When Sn₂TeSe₆ (P3̄1m) is calculated with rev-vdW-DF2, the cell volume per atom is 26.8 A^3/atom.